crystal	case	functional	remark	Hirshfeld charge on Al in the product [e]	net atomic charge on the product's reaction-site Si from Hirshfeld population analysis [e]
gas-phase reaction Al(CH3)3 + cyclo[OSiH2OSiH2OSiH2] → Al(OSiH2OSiH2OSiH2CH3)(CH3)2	second reactant: a molecular model of a siloxane ring of three Si; surface modeled: silica	ωB97X-D3(BJ)	the new group bends back onto the metal, which a surface may not allow	0.50	0.44
gas-phase reaction Al(CH3)3 + SiH3OSiOSiH3 → Al(Si(CH3)(OSiH3)2)(CH3)2	second reactant: a molecular model of a twofold Si, which is a silylene; surface modeled: silica	ωB97X-D3(BJ)	the new group bends back onto the metal, which a surface may not allow	0.41	0.34